compound	symmetry	method	result
ordered Cs<sub>0.5</sub>Li<sub>0.5</sub>Br	P4/nmm, #129	r²SCAN+rVV10	electron effective mass m<sub>n</sub>* (density of states) 0.36 m_0; N<sub>c</sub> at 300 K 5.5e+18 cm^-3; energy separation to the next conduction band 0.34 eV; hole effective mass m<sub>p</sub>* 0.89 m_0; effective hole mass for density of states calculations 4.3 m_0; effective valence band density of states (300 K) 2.2e+20 cm^-3
Ca<sub>3</sub>TeO<sub>6</sub>	R-3, #148	HSE06	theoretical minimum direct band gap 5.26 eV; theoretical electronic band gap E<sub>g</sub> with SOC included 4.96 eV; theoretical lowest direct bandgap including spin-orbit interaction 5.27 eV
CsRb2SrCl5	Immm	r²SCAN+rVV10 shifted to the HSE06 gap	long-wavelength refractive index 1.56; high-frequency dielectric constant 2.44; optical constant n at 589 nm 1.58; Δn(λ → ∞) 0.012; birefringence at 589 nm 0.013; Abbe number V<sub>d</sub> 48
Y<sub>8</sub>IrAg<sub>2</sub>	C2/m, #12	r2SCAN	DOS(E<sub>F</sub>) (with SOC) 0.64 per eV per atom
MnAlGe	Cm, #8	r2SCAN	resistivity × MFP, worst axis 41.7 ×10⁻¹⁶ Ω m²
Mg<sub>4</sub>Cu<sub>3</sub>Au	P4/mmm, #123	r2SCAN	DOS(E<sub>F</sub>) (with SOC) 0.28 per eV per atom
K<sub>2</sub>TeI<sub>2</sub>Cl<sub>4</sub>	I4/m, #87	r²SCAN+rVV10 shifted to the HSE06 gap	long-wavelength refractive index 2.18; high-frequency dielectric constant 4.75; optical constant n at 589 nm 2.43; Δn(λ → ∞) 0.422; birefringence at 589 nm 0.767; optical absorption edge at 1 μm⁻¹ (direct transitions only) 2.85 eV
TlCdI<sub>3</sub>	Pnma, #62	r²SCAN+rVV10	hole eff. mass (b direction) 0.58 m_0; hole effective mass along [100] 1.0 m_0; hole effective mass along c 3.1 m_0
C<sub>2</sub>H<sub>6</sub>N<sub>10</sub>	P-1, #2	r²SCAN+rVV10	effective mass of electrons at an angle of 6° to the crystallographic c axis 5.2 m_0; electron effective mass at 25° from [110] 9.5 m_0; electron effective mass at 16° from [1−10] 19 m_0
K<sub>2</sub>Pb<sub>3</sub>I<sub>8</sub>	C2/m, #12	r²SCAN+rVV10	average K Bader charge 0.84 e; average Pb Bader charge 1.02 e; average I Bader charge -0.59 e
LaRhIrO<sub>6</sub>	P-31c, #163	r2SCAN	cell volume per atom 13.5 Å³/atom
Na<sub>3</sub>Mn<sub>2</sub>SbO<sub>6</sub>	C2/m, #12	r²SCAN+U	energy separation to the next valence band of the same spin 0.01 eV
SrHgRe2O8	C2/m	r²SCAN+rVV10	cell volume per atom 22.0 Å³/atom
Pd<sub>3</sub>B	Pnma, #62	r2SCAN	interband contribution to ε<sub>2</sub> at 3 eV 12; interband contribution to ε<sub>2</sub> at 5 eV 6.6
PtGeTe	Pca2<sub>1</sub>, #29	r2SCAN	heat of formation -0.49 eV atom⁻¹
Sr<sub>2</sub>EuCu<sub>2</sub>NbO<sub>8</sub>	I4/mcm, #140	r²SCAN+U	cell volume per atom 12.5 Å³/atom
Rb<sub>2</sub>CaVF<sub>6</sub>	Fm-3m, #225	r²SCAN+U	nearest-neighbour bond length d(V–F) 2.09 Å; nearest-neighbour bond length d(Ca–F) 2.22 Å; nearest-neighbour bond length d(Rb–F) 3.05 Å
La5In3S	P-1	r2SCAN	partial DOS of La 5d states at E<sub>F</sub> per eV and La atom 0.93; partial DOS of La 4f states at E<sub>F</sub> per eV and La atom 0.096; partial DOS of In 5s states at E<sub>F</sub> per eV and In atom 0.027; partial DOS of In 5p states at E<sub>F</sub> per eV and In atom 0.60; partial DOS of S 3p states at E<sub>F</sub> per eV and S atom 0.052
La2ScAg	Imm2	r2SCAN	principal component of the electric field gradient at the scandium site 3.43 ×10²¹ V/m²; electric field gradient asymmetry η at the scandium nucleus 0.26; magnitude of C<sub>Q</sub>(Sc) 18.2 MHz; Sc NQR frequency ν<sub>NQR</sub> (highest line) 3.88 MHz; principal component of the electric field gradient at the silver site 3.95 ×10²¹ V/m²; electric field gradient asymmetry η at the silver nucleus 0.89
Ni<sub>2</sub>RhZn<sub>4</sub>	I4/mmm, #139	r2SCAN	nearest-neighbour bond length d(Ni–Zn) 2.49 Å; nearest-neighbour bond length d(Rh–Zn) 2.49 Å
BaIr6Ga12	R-3m	r2SCAN	Ba 5p electron count per atom (filled states) 5.9; centre of gravity of the occupied Ba 5p states with respect to the Fermi energy -13.87 eV; Ir 5d electron count per atom (filled states) 8.1; centre of gravity of the occupied Ir 5d states with respect to the Fermi energy -2.68 eV; Ga 4s electron count per atom (filled states) 1.1; centre of gravity of the occupied Ga 4s states with respect to the Fermi energy -6.67 eV
BaIn<sub>2</sub>ZrCl<sub>8</sub>	P2/m, #10	HSE06	theoretical energy gap 2.65 eV
CoRhSe<sub>4</sub>	P2<sub>1</sub>/c, #14	r2SCAN	N(E<sub>F</sub>) 0.24 per eV per atom
CrMn2SbN	P4/mmm	r2SCAN	theoretical electronic band gap E<sub>g</sub> with SOC included 0.00 eV